Task: estimate the DFT (LDA) result for TaNbHf₃Mn (R3m, No. 160).
Answer: density of states within about 0.2 eV of the Fermi level 0.865 states/eV per atom

Task: estimate the DFT (PBE) result for In₃Ga₃Al₂As₈ (P3m1, No. 156) (+2.4% equibiaxial strain in (0001), other strain components zero).
Answer: mean distance to the nearest neighbour 2.562 Å, shortest distance from Ga to its first shell of neighbours 2.525 Å and longest distance from Ga to its first shell of neighbours 2.592 Å

Q: What does DFT (PBEsol) give for Li₄SiO₄ (Cmcm, No. 63) (with the lattice vectors of Li₄GeO₄)?
A: The calculated band gap is 4.95 eV.

Task: estimate the DFT (r2SCAN) result for a 2D sheet of PtSSe (remark: doubtful).
Answer: ionization energy 6.62 eV

Task: estimate the EAM (force field) result for PtPd₂ (I4/mmm, No. 139) (+2% axial strain in the [100] direction).
Answer: volume 14.8 Å³ per atom

Task: estimate the DFT (LDA) result for a sheet of MoSSe.
Answer: calculated smallest direct gap 1.595 eV

Task: estimate the HSE06@PBE result for HfSiO4 (Pmmm) (at 5 GPa).
Answer: calculated band gap 3.92 eV
Experimentally, HfSiO4 (amorphous) at ambient pressure has a band gap of 6.0 eV.

Task: estimate the rSCAN result for tetragonal BaTiO₃ (remark: doubtful: it includes the strain energy of another functional's geometry).
Answer: energy relative to the Amm2 structure 1.11 meV/atom

Task: estimate the MACE-MPA-0 (machine-learned potential) result for RuFe₂Pt (P4/mmm, No. 123) (remark: not the ground state).
Answer: volume 13.8 Å³ per atom

Q: What does DFT (PBE) give for B₃SbP₂ (Cc, No. 9)?
A: The density is 4.385 g/cm³, the mean distance to the nearest neighbour is 2.007 Å, the lattice constant a is 5.851 Å, the lattice constant b is 10.15 Å, the lattice constant c is 5.833 Å and the β of the conventional cell is 109.1 °.

Task: estimate the DFT (PBE) result for Pb₆S₅Se (P3̄m1, No. 164).
Answer: volume 27.5 Å³ per atom

Task: estimate the PET-OMat-S (machine-learned potential) result for Si2CGe (P3m1).
Answer: lowest optical phonon at the zone centre (negative if imaginary) 135.1 cm⁻¹

Q: What does DFT (PBE) give for GeSiO₄ (Imm2, No. 44) (remark: doubtful)?
A: The hole mass (harmonic mean over directions) is 2.216 m_e.

Task: estimate the MACE-MPA-0 (machine-learned potential) result for Co₂PtCu₄ (R3m, No. 160).
Answer: formation energy 0.07 eV per atom

Task: estimate the DFT (PBE) result for CdMnS₂ (Cm, No. 8).
Answer: magnetic moment 1.25 μB per atom

Q: What does DFT (PBE) give for Sc₂O₃ (R3m, No. 160) (+2.4% axial strain in the [112̄0] direction)?
A: The hole mass (harmonic mean over directions) is 0.972 m_e, the energy relative to the unstrained cell is 2.697 meV/atom and the uniaxial stress, positive in tension is 2.904 GPa.

Task: estimate the SevenNet-0+D3(BJ) (machine-learned potential) result for Bi₃SbTe₆ (Pm, No. 6).
Answer: volume 33.0 Å³ per atom

Task: estimate the GW (G₀W₀@PBE) result for tetragonal PbTiO3 (P4mm) (+0.8% biaxial strain in the (001) plane).
Answer: calculated smallest direct gap 3.585 eV

Task: estimate the GW (G₀W₀@LDA) result for InAlN₂ (P3m1, No. 156).
Answer: calculated band gap 1.86 eV
In experiments on Al0.5In0.5N (alloy, wurtzite, P63mc), the optical gap is 2.56 eV (film, sputtered on sapphire, degenerate n-type 10^20-10^21 cm-3, Burstein-Moss shifted).

Q: What does PET-OMat-S+D3(BJ) (machine-learned potential) give for YSc₂GaN₄ (Cm, No. 8) (pressurized to 8 GPa)?
A: The volume is 11.3 Å³ per atom.

Task: estimate the DFT (PBEsol) result for NiAl (R3̄m, No. 166).
Answer: elastic constant C13 92.47 GPa, elastic constant C33 352.8 GPa, elastic constant C44 68.97 GPa, Poisson's ratio (Hill average) 0.313, longitudinal speed of sound in a polycrystal 6.483 km/s and transverse speed of sound in a polycrystal 3.385 km/s
Experiment gives NiAl (Pm-3m) a Poisson's ratio of 0.313 (298 K).

Task: estimate the DFT (PBE) result for In3AlO6 (R3) (-1.6% biaxial strain in the (0001) plane).
Answer: energy relative to the unstrained cell 7.231 meV/atom and mean in-plane stress, positive in tension -5.880 GPa

Q: What does DFT (PBE) give for GeSi₆C₇ (I4̄m2, No. 119) (with the lattice vectors of SnSi₆C₇)?
A: The mean distance to the nearest neighbour is 1.934 Å and the mean distance from the Ge site to its 4 nearest neighbours is 1.997 Å.

Q: What does DFT (r2SCAN) give for SrPb₃ (Pm3̄m, No. 221) ((001) plane strained biaxially by -1%) (remark: doubtful)?
A: The density of states within about 0.2 eV of the Fermi level is 0.456 states/eV per atom, the mean Fermi velocity is 4.742 10⁵ m/s and the energy relative to the unstrained cell is 0.774 meV/atom.